At the r2SCAN meta-GGA level, Mn6Ge2CN in P-4m2 shows a states at the Fermi level per eV per atom of its element (Mn 3d) of 0.39, a states at the Fermi level per eV per atom of its element (Ge 4s) of 0.030, a states at the Fermi level per eV per atom of its element (Ge 4p) of 0.30, a states at the Fermi level per eV per atom of its element (C 2p) of 0.14 and a states at the Fermi level per eV per atom of its element (N 2p) of 0.11.
At the r2SCAN meta-GGA level, Sn3Pt2NiCeLa2 in Amm2 shows a states at the Fermi level per eV per atom of its element (Sn 5s) of 0.057 and a states at the Fermi level per eV per atom of its element (Sn 5p) of 0.21.
According to r2SCAN meta-GGA, ZnCo3B2 in C2/m has a states at the Fermi level per eV per atom of its element (Co 3d) of 0.52, a states at the Fermi level per eV per atom of its element (Zn 3d) of 0.013 and a states at the Fermi level per eV per atom of its element (B 2p) of 0.090.
At the r2SCAN meta-GGA level, Sc4C2S in Cmcm shows a states at the Fermi level per eV per atom of its element (Sc 3d) of 0.55, a states at the Fermi level per eV per atom of its element (C 2p) of 0.047 and a states at the Fermi level per eV per atom of its element (S 3p) of 0.017.
At the r2SCAN meta-GGA level, Pt2Fe3 in P4/mmm shows a states at the Fermi level per eV per atom of its element (Fe 3d) of 0.74 and a states at the Fermi level per eV per atom of its element (Pt 5d) of 0.22.
According to r2SCAN meta-GGA, Sn2Zn3PtNi in P63/mmc has a states at the Fermi level per eV per atom of its element (Ni 3d) of 0.29, a states at the Fermi level per eV per atom of its element (Pt 5d) of 0.15, a states at the Fermi level per eV per atom of its element (Zn 3d) of 0.007, a states at the Fermi level per eV per atom of its element (Sn 5s) of 0.051 and a states at the Fermi level per eV per atom of its element (Sn 5p) of 0.34.
At the r2SCAN meta-GGA level, FeTaAs in Pnma shows a states at the Fermi level per eV per atom of its element (Ta 5d) of 0.62, a states at the Fermi level per eV per atom of its element (Fe 3d) of 0.88, a states at the Fermi level per eV per atom of its element (As 4s) of 0.008 and a states at the Fermi level per eV per atom of its element (As 4p) of 0.046.
According to r²SCAN+rVV10, AgZr4Se8 in R-3m has a states at the Fermi level per eV per atom of its element (Ag 4d) of 0.036, a states at the Fermi level per eV per atom of its element (Zr 4d) of 0.95 and a states at the Fermi level per eV per atom of its element (Se 4p) of 0.10.